Computed values

Ta2N (space group P-31m), dissolved Pt, rich limits set by the pure elements or spontaneous vacancies, ignoring other compounds
functional: optB86b-vdW on r²SCAN geometries
remark: the same calculation in r2SCAN missed its lab check; this route is in doubt
equilibrium activation energy of diffusion by Ta vacancies, from its most stable site (Ta-rich): 5.69 eV
equilibrium activation energy of diffusion by Ta vacancies, from its most stable site (N-rich): 4.14 eV